CdZnSSe (space group Cm); r²SCAN; lowest optical phonon frequency at Γ (imaginary shown as negative) 34.06 cm⁻¹; relative permittivity ε<sub>r</sub> (electronic contribution, averaged over directions) 5.948; static refractive index n(0) averaged over directions 2.439
Fe<sub>2</sub>AlGa<sub>3</sub>O<sub>8</sub> (space group R-3m); PBEsol (remark: not the ground state); polycrystalline transverse sound velocity 3.556 km s⁻¹; Debye characteristic temperature from elastic data 546.7 K
ZrO2 (space group C2/m), on the lattice of TiO2; r²SCAN; lowest optical phonon frequency at Γ (imaginary shown as negative) -264.1 cm⁻¹; relative permittivity ε<sub>r</sub> (electronic contribution, averaged over directions) 4.213; static refractive index n(0) averaged over directions 2.053 [experiment: unstrained ZrO2 (phase not stated): electronic permittivity = 4.8 (from refractive index squared), refractive index = 2.2 (mean index)]
Hf2RhAu3 (space group P4mm), +0.5% uniaxial strain along [110]; SevenNet-0 (machine-learned potential); lowest optical phonon frequency at Γ (imaginary shown as negative) 46.57 cm⁻¹